Simulation summary

Within r2SCAN+U, cubic MnO (Pm-3n, #223) is found to have a net magnetization of 0.00 Bohr magnetons per atom.